DFT results

* MgMoN2 (space group P63/mmc), Mn substituting for Mg, 5.56% Mn: DFT (PBEsol) total magnetization of the cell 5 μB, largest on-site spin moment 3.886 μB
* BaTiO3 (space group Amm2), Ir substituting for Ti, 1 in 6: vdW-DF-C09 total magnetization of the cell 1 μB, largest on-site spin moment 0.514 μB
* In2YCsBr6 (space group R3, #146), S_Br defect (site 1 of 2), 1 out of 18: DFT-LDA total magnetization of the cell 1 μB, largest on-site spin moment 0.249 μB
* SnSrF6 (space group R-3, #148), In_Sn defect, 1 out of 4: BEEF-vdW total magnetization of the cell 1 μB, largest on-site spin moment 0.134 μB
* ZnAgRbSe2 (space group C2/m, #12), Ni_Ag defect, 1 out of 6: DFT (PBEsol) total magnetization of the cell 1 μB, largest on-site spin moment 0.671 μB
* AlNiLa3S7 (space group P6_3, #173), Li_Ni defect, 1 out of 4: r²SCAN+rVV10 (remark: not the ground state) total magnetization of the cell 5 μB, largest on-site spin moment 1.339 μB
* SrH4O2Cl2 (space group C2/c, #15), Se_Cl defect, 1 out of 8: r2SCAN meta-GGA total magnetization of the cell 1 μB, largest on-site spin moment 0.448 μB
* MnTa2Se4 (space group P-1, #2), Fe_Mn defect, 1 out of 4: HSE06 hybrid DFT total magnetization of the cell 1.01 μB, largest on-site spin moment 4.353 μB
* hexagonal magnesium boron nitride, Se_B defect, doped with 12.5% selenium: WC total magnetization of the cell 1 μB, largest on-site spin moment 0.320 μB
* Zn4Mg3S7 (space group Cm, #8), V_Zn^{×} defect (site 2 of 4), supercell of 42 atoms: mBEEF total magnetization of the cell 2 μB, largest on-site spin moment 0.270 μB
* rutile titanium dioxide, Br_O defect, doped with 6.25% bromine: BLYP total magnetization of the cell 0.946 μB, largest on-site spin moment 0.212 μB
* M-yttrium tantalate, Ba_Ta defect, 1 out of 4: r²SCAN+rVV10 total magnetization of the cell 3 μB, largest on-site spin moment 0.500 μB
* CuBiW2O8 (space group P1), V substituting for W (site 2 of 2), 1 in 8: CAM-B3LYP total magnetization of the cell 1 μB, largest on-site spin moment 0.414 μB
* ordered Ba0.5Sr0.5TlI3 (space group R3, #146), Ba_Tl^{×} defect (site 2 of 2), supercell of 30 atoms: PBEsol+D3(BJ) total magnetization of the cell 1 μB, largest on-site spin moment 0.091 μB
* Cu2MgSiS4 (space group Pmn2_1, #31), Mo_Si defect, 1 out of 4: PBEsol+SOC total magnetization of the cell 1.998 μB, largest on-site spin moment 1.361 μB, largest magnitude of the atomic orbital moment μ_L 0.061 μB
* zinc molybdate (space group P2/c, #13), Ag_Zn defect, 1 out of 4: DFT-LDA total magnetization of the cell 0.939 μB, largest on-site spin moment 0.385 μB
* In2Al3P2As3 (space group Cm), neutral P vacancy (next to 2 Al and 2 In), 30-atom cell: r2SCAN meta-GGA (remark: doubtful) total magnetization of the cell 0.000 μB, largest on-site spin moment 0.000 μB
* Al2O3 (space group Pbcn), V substituting for Al, 1 in 16: r²SCAN+D3(BJ) total magnetization of the cell 2 μB, largest on-site spin moment 1.599 μB
* Ti2AgAl3 (space group R-3m), Si substituting for Al, 1 in 12: r²SCAN+D3(BJ) (remark: doubtful) total magnetization of the cell 6.009 μB
* Ho2CN2O2 (space group P-3m1, #164), Lu_Ho defect, 1 out of 8: DFT (PBEsol) total magnetization of the cell 28 μB, largest on-site spin moment 3.853 μB
* alpha-zinc orthovanadate, Te_Zn defect (site 1 of 2), 1 out of 6: LDA+U total magnetization of the cell 2 μB, largest on-site spin moment 0.957 μB
* Zr2TiS4Se2 (space group Cm), neutral S vacancy (site 4 of 4), 36-atom cell: rVV10 (remark: doubtful: it relaxed to a cell whose proportions differ from the given one's by over 8%) total magnetization of the cell 1.915 μB, largest on-site spin moment 0.324 μB
* YK2SbS4 (space group P2/m, #10), Cu_i^{×} defect, supercell of 32 atoms: r2SCAN meta-GGA total magnetization of the cell 1 μB, largest on-site spin moment 0.204 μB
* NiTaO4 (space group I41md), neutral H interstitial, 36-atom cell: mBEEF total magnetization of the cell 7 μB, largest on-site spin moment 1.369 μB
* ilmenite-type ZnTiO3 (space group R-3), Ni substituting for Zn, 12.5% Ni: DFT-LDA total magnetization of the cell 2.003 μB, largest on-site spin moment 1.473 μB
* Fe3LaSr2O9 (space group P-3m1, #164), Mn_Fe defect (site 1 of 2), 1 out of 9: HISS total magnetization of the cell 38 μB, largest on-site spin moment 3.909 μB
* Si2Se, Bi_Se defect in a sheet, 1 out of 16: r²SCAN+rVV10 total magnetization of the cell 1 μB, largest on-site spin moment 0.315 μB
* ordered In0.375Ga0.25Al0.375P (space group Cm, #8), Hg_Ga defect (site 1 of 2), 1 out of 4: DFT-LDA (remark: doubtful) total magnetization of the cell 0.335 μB, largest on-site spin moment 0.126 μB
* TiZr2Pb3O9 (space group P3m1, #156), V_Pb^{×} defect (site 1 of 3), supercell of 30 atoms: r2SCAN meta-GGA total magnetization of the cell 1.915 μB, largest on-site spin moment 0.230 μB
* Ge2MnTe4 (space group R-3m, #166), Bi_Mn defect, 1 out of 4: HSE06 hybrid DFT total magnetization of the cell 11.62 μB, largest on-site spin moment 4.363 μB
* LiMgN (space group F-43m), Pb substituting for Li, 1 in 16: AM05 (remark: doubtful: the moment doesn't fit the electron count, so bands are partly filled on this k-mesh) total magnetization of the cell 0.774 μB, largest on-site spin moment 0.102 μB
* rock-salt strontium oxide (space group Fm-3m, #225), Ti_Sr defect, 1 out of 16: LDA+U (remark: doubtful: the moment doesn't fit the electron count, so bands are partly filled on this k-mesh) total magnetization of the cell 1.778 μB, largest on-site spin moment 1.272 μB